First-principles data

RPBE on r2SCAN geometries gives Ni migration by the vacancy mechanism in W [Pm-3n] (on W's site, paired with a vacancy of W) (remark: the same calculation in r2SCAN missed its lab check on differences between solutes) a diffusion activation energy at the equilibrium vacancy concentration of 6.15 eV and an activation energy for diffusion with a frozen-in vacancy concentration of 2.68 eV. optB86b-vdW on r2SCAN geometries gives Ir migration by the vacancy mechanism in TiC [Fm-3m] (on C's site, paired with a vacancy of C, rich limits set by the pure elements or spontaneous vacancies, ignoring other compounds) (remark: the same calculation in r2SCAN missed its lab check; diffusion in real samples may be far faster) a Q with thermal equilibrium vacancies (Ti-rich limit) of 1.98 eV and a Q with thermal equilibrium vacancies (C-rich limit) of 2.84 eV. RPBE on r2SCAN geometries gives Ni migration by the vacancy mechanism in TiSi [Pnma] (on Ti's site, paired with a vacancy of Ti, axes b < c < a, rich limits set by the pure elements or spontaneous vacancies, ignoring other compounds) (remark: the same calculation in r2SCAN missed its lab check; diffusion in real samples may be far faster) a Q with thermal equilibrium vacancies (Ti-rich limit) of 5.77 eV and a Q with thermal equilibrium vacancies (Si-rich limit) of 4.29 eV. PBEsol on r2SCAN geometries gives Bi migration by the vacancy mechanism in NbSi2 [P6222] (on Si's site, paired with a vacancy of Si, rich limits set by the pure elements or spontaneous vacancies, ignoring other compounds) (remark: the same calculation in r2SCAN missed its lab check; diffusion in real samples may be far faster) a Q with thermal equilibrium vacancies (Nb-rich limit) of 2.23 eV and a Q with thermal equilibrium vacancies (Si-rich limit) of 3.22 eV. RPBE on r2SCAN geometries gives K migration by the vacancy mechanism in Ni3Si [Pm-3m] (on Ni's site, paired with a vacancy of Ni, rich limits set by the pure elements or spontaneous vacancies, ignoring other compounds) (remark: the same calculation in r2SCAN missed its lab check; diffusion in real samples may be far faster) a Q with thermal equilibrium vacancies (Ni-rich limit) of 1.87 eV and a Q with thermal equilibrium vacancies (Si-rich limit) of 1.30 eV. r2SCAN meta-GGA predicts that Cd migration by the vacancy mechanism in MoC [P-6m2] (on C's site, paired with a vacancy of C, rich limits set by the pure elements or spontaneous vacancies, ignoring other compounds) (remark: this method missed its lab check; an upper bound; diffusion in real samples may be far faster) has a Q with thermal equilibrium vacancies (Mo-rich limit) of 3.63 eV and a Q with thermal equilibrium vacancies (C-rich limit) of 4.06 eV. RPBE on r2SCAN geometries predicts that vacancy-mediated migration of W in ZrSi2 (zirconium disilicide) [Cmcm, orthorhombic] (on Zr's site, paired with a Zr vacancy, axes c < a < b, rich limits from the pure elements or spontaneous vacancy formation, competing phases ignored) (remark: the same calculation in r2SCAN missed its lab check; an upper bound; diffusion in real samples may be far faster) has a Q with thermal equilibrium vacancies (Zr-rich limit) of 7.16 eV and a Q with thermal equilibrium vacancies (Si-rich limit) of 5.50 eV. PBEsol on r2SCAN geometries gives vacancy-mediated Si self-diffusion in NiSi2 (nickel disilicide) [Fm-3m, cubic] (self-diffusion, X-rich limits taken at the pure elements or where vacancies form spontaneously, without other compounds of the system) (remark: the same calculation in r2SCAN missed its lab check; an upper bound; diffusion in real samples may be far faster) a Q with thermal equilibrium vacancies (Ni-rich limit) of 1.27 eV and a Q with thermal equilibrium vacancies (Si-rich limit) of 1.95 eV. RPBE on r2SCAN geometries gives vacancy-mediated migration of Cu in Pd2Si (palladium silicide) [P-62m, hexagonal] (Pd-substitutional, in a pair with V_Pd, rich limits at Δμi = 0 or zero vacancy formation energy, whichever is reached first, without other compounds) (remark: the same calculation in r2SCAN missed its lab check; diffusion in real samples may be far faster) a Q with thermal equilibrium vacancies (Pd-rich limit) of 2.22 eV and a Q with thermal equilibrium vacancies (Si-rich limit) of 1.23 eV. RPBE on r2SCAN geometries predicts that Nb migration by the vacancy mechanism in RuTi [Pm-3m] (on Ru's site, paired with a vacancy of Ru, rich limits set by the pure elements or spontaneous vacancies, ignoring other compounds) (remark: the same calculation in r2SCAN missed its lab check; a structure wasn't relaxed in its final electronic state; an upper bound; diffusion in real samples may be far faster) has a Q with thermal equilibrium vacancies (Ru-rich limit) of 6.40 eV and a Q with thermal equilibrium vacancies (Ti-rich limit) of 4.92 eV. PBEsol on r2SCAN geometries predicts that vacancy-mediated migration of Mo in ZrC (zirconium monocarbide) [Fm-3m, cubic] (Zr-substitutional, in a pair with V_Zr, rich limits at Δμi = 0 or zero vacancy formation energy, whichever is reached first, without other compounds) (remark: the same calculation in r2SCAN missed its lab check; a lower path may be missing; diffusion in real samples may be far faster) has a Q with thermal equilibrium vacancies (Zr-rich limit) of 12.41 eV and a Q with thermal equilibrium vacancies (C-rich limit) of 11.44 eV. r2SCAN meta-GGA predicts that vacancy-mediated migration of Sn in MoN (molybdenum mononitride) [Pnma, orthorhombic] (on the Mo site, paired with a V_Mo, axes b < c < a, rich limits from the pure elements or spontaneous vacancy formation, competing phases ignored) (remark: this method missed its lab check; the perfect host can distort, which makes this less sure; a structure wasn't relaxed in its final electronic state; diffusion in real samples may be far faster) has a Q with thermal equilibrium vacancies (Mo-rich limit) of 2.88 eV and a Q with thermal equilibrium vacancies (N-rich limit) of 1.86 eV. RPBE on r2SCAN geometries gives vacancy-mediated Rh self-diffusion in RhSi (rhodium silicide) [Pnma, orthorhombic] (matrix self-diffusion, conventional cell b < a < c, Δμi ≤ 0 and vacancy E_f ≥ 0 as the only bounds on the rich limits, no limits from other compounds) (remark: the same calculation in r2SCAN missed its lab check; diffusion in real samples may be far faster) a Q with thermal equilibrium vacancies (Rh-rich limit) of 5.24 eV and a Q with thermal equilibrium vacancies (Si-rich limit) of 3.66 eV. r2SCAN meta-GGA predicts that vacancy-mediated migration of Pd in Ni2Al3 [P-3m1, trigonal] (Al-substitutional, in a pair with V_Al, rich limits at Δμi = 0 or zero vacancy formation energy, whichever is reached first, without other compounds) (remark: this method missed its lab check; diffusion in real samples may be far faster) has a Q with thermal equilibrium vacancies (Ni-rich limit) of 3.02 eV and a Q with thermal equilibrium vacancies (Al-rich limit) of 4.09 eV. optB86b-vdW on r2SCAN geometries predicts that Rh migration by the vacancy mechanism in Ti2AlC [P63/mmc] (on Al's site, paired with a vacancy of Al) (remark: the same calculation in r2SCAN missed its lab check; diffusion in real samples may be far faster) has an activation energy of diffusion with equilibrium vacancies, referenced to bulk Al of 3.61 eV. optB86b-vdW on r2SCAN geometries predicts that vacancy-mediated migration of Rh in NbAl3 (niobium trialuminide) [I4/mmm, tetragonal] (Al-substitutional, in a pair with V_Al, rich limits at Δμi = 0 or zero vacancy formation energy, whichever is reached first, without other compounds) (remark: the same calculation in r2SCAN missed its lab check; diffusion in real samples may be far faster) has a Q with thermal equilibrium vacancies (Nb-rich limit) of 3.52 eV and a Q with thermal equilibrium vacancies (Al-rich limit) of 4.08 eV.